Simulation summary

Sr2Cu4AsP3 [P-4m2, No. 115]
functional: r2SCAN meta-GGA
quadrupole coupling size (As): 155 MHz
highest NQR line (As): 77.3 MHz

C17H15NO4S [P-1, No. 2]
functional: r2SCAN+rVV10
quadrupole coupling size (S): 14.6 MHz
highest NQR line (S): 7.36 MHz

Sr2PdIn7 [P-4m2]
functional: r2SCAN meta-GGA
quadrupole coupling size (Pd): 20.6 MHz
highest NQR line (Pd): 6.18 MHz

CrGa2Sb2 [Ibam, No. 72]
functional: r2SCAN meta-GGA
quadrupole coupling size (Ga): 23.5 MHz
highest NQR line (Ga): 11.7 MHz
field gradient Vzz (Sb): 8.91 ×10²¹ V/m²
field gradient's asymmetry (Sb): 0.06
quadrupole coupling size (Sb): 117 MHz
highest NQR line (Sb): 35.1 MHz

CaCuSn2 [Cmcm, No. 63]
functional: r2SCAN meta-GGA
quadrupole coupling size (Cu): 4.00 MHz
highest NQR line (Cu): 2.02 MHz
field gradient Vzz (Sn): 12.2 ×10²¹ V/m²
field gradient's asymmetry (Sn): 0.67

rubidium hexafluorobromate [R-3m, No. 166]
functional: r2SCAN meta-GGA
quadrupole coupling size (Br): 7.51 MHz
highest NQR line (Br): 3.75 MHz
field gradient Vzz (F): 20.2 ×10²¹ V/m²
field gradient's asymmetry (F): 0.07

La2PdZn3Ga4 [P-4m2, No. 115]
functional: r2SCAN meta-GGA
quadrupole coupling size (Pd): 20.6 MHz
highest NQR line (Pd): 6.18 MHz

Sr2TiRuO6 [I4/m]
functional: r2SCAN meta-GGA
quadrupole coupling size (Ti): 1.21 MHz
highest NQR line (Ti): 0.259 MHz

SrCa2AgN [P4/mmm]
functional: r2SCAN+rVV10
quadrupole coupling size (N): 0.134 MHz
highest NQR line (N): 0.100 MHz

LaScPt2Cu [I-4m2, No. 119]
functional: r2SCAN meta-GGA
quadrupole coupling size (Sc): 4.10 MHz
highest NQR line (Sc): 0.880 MHz
field gradient Vzz (Cu): -3.37 ×10²¹ V/m²
field gradient's asymmetry (Cu): 0.00
quadrupole coupling size (Cu): 17.9 MHz
highest NQR line (Cu): 8.97 MHz

LaAuZn2In [I-4m2]
functional: r2SCAN meta-GGA
quadrupole coupling size (Zn): 1.98 MHz
highest NQR line (Zn): 0.576 MHz
field gradient Vzz (In): -10.3 ×10²¹ V/m²
field gradient's asymmetry (In): 0.00
quadrupole coupling size (In): 193 MHz
highest NQR line (In): 32.2 MHz

BiSbTeO6 [P-31c, No. 163]
functional: r2SCAN meta-GGA
quadrupole coupling size (O): 5.65 MHz
highest NQR line (O): 1.63 MHz

FeNi2GaN [P4/mmm, No. 123]
functional: r2SCAN meta-GGA
quadrupole coupling size (N): 0.541 MHz
highest NQR line (N): 0.406 MHz

CaMg4Ga2 [P42/mnm]
functional: r2SCAN meta-GGA
quadrupole coupling size (Mg): 5.24 MHz
highest NQR line (Mg): 1.57 MHz
field gradient Vzz (Ga): 3.81 ×10²¹ V/m²
field gradient's asymmetry (Ga): 0.70
quadrupole coupling size (Ga): 15.7 MHz
highest NQR line (Ga): 8.48 MHz

MoNiPt2 [I4/mmm, No. 139]
functional: r2SCAN meta-GGA
quadrupole coupling size (Ni): 8.47 MHz
highest NQR line (Ni): 4.24 MHz

Zn2InSb2 [I4/mmm, No. 139]
functional: r2SCAN+rVV10
quadrupole coupling size (In): 16.6 MHz
highest NQR line (In): 2.76 MHz
field gradient Vzz (Sb): -3.74 ×10²¹ V/m²
field gradient's asymmetry (Sb): 0.00
quadrupole coupling size (Sb): 49.2 MHz
highest NQR line (Sb): 14.8 MHz

TiNbAl6 [P4/mmm, No. 123]
functional: r2SCAN meta-GGA
quadrupole coupling size (Nb): 61.1 MHz
highest NQR line (Nb): 10.2 MHz

ZrIrIn [P-62m, No. 189]
functional: r2SCAN meta-GGA
quadrupole coupling size (In): 188 MHz
highest NQR line (In): 31.1 MHz

MoNiPt [Imm2]
functional: r2SCAN meta-GGA
quadrupole coupling size (Ni): 10.1 MHz
highest NQR line (Ni): 5.49 MHz

Ba2PdPuO6 [R-3, No. 148]
functional: r2SCAN+U
quadrupole coupling size (O): 6.51 MHz
highest NQR line (O): 1.95 MHz

Sc2RuAg3 [P4/mmm, No. 123]
functional: r2SCAN meta-GGA
quadrupole coupling size (Ru): 53.6 MHz
highest NQR line (Ru): 16.1 MHz

LiSr2CoN2 [P42/mnm, No. 136]
functional: r2SCAN meta-GGA
quadrupole coupling size (Sr): 57.0 MHz
highest NQR line (Sr): 9.49 MHz
field gradient Vzz (Co): 0.88 ×10²¹ V/m²
field gradient's asymmetry (Co): 0.99
quadrupole coupling size (Co): 8.94 MHz
highest NQR line (Co): 1.71 MHz

La2Ni2Zn [Cmmm]
functional: r2SCAN meta-GGA
quadrupole coupling size (Ni): 23.2 MHz
highest NQR line (Ni): 12.1 MHz
field gradient Vzz (Zn): -5.70 ×10²¹ V/m²
field gradient's asymmetry (Zn): 0.09
quadrupole coupling size (Zn): 16.8 MHz
highest NQR line (Zn): 5.03 MHz

Ti3Ir2In3 [P-62m, No. 189]
functional: r2SCAN meta-GGA
quadrupole coupling size (In): 152 MHz
highest NQR line (In): 24.9 MHz